Calculated properties

* Ir8Hf3Mg4Sc in No. 221: r²SCAN volume 15.9 Å³ per atom
* TmCuO3 in Pnma: r²SCAN+U+rVV10 density 9.00 g/cm³, energy above competing phases 54 meV/atom
* CsAsOF2 in No. 19: r²SCAN shear modulus 11 GPa, Young's modulus 28 GPa
* Ir2WO6 in P321: Meep, on r²SCAN+U with the gap of HSE06 wire-grid extinction ratio at 365 nm 29.3 dB, wire-grid transmittance at 365 nm 65 %